Calculated properties

formula; space group; system; theory; lattice constant a [Å]; lattice constant c [Å]; density [g/cm³]; mean distance to the nearest neighbour [Å]; shortest distance from Se to its first shell of neighbours [Å]; longest distance from Se to its first shell of neighbours [Å]
Cd3SSeTe; P3m1, #156; (0001) biaxial strain, ε = +1.5%; DFT (r2SCAN); 4.441; 10.61; 5.278; 2.647; 2.665; 2.690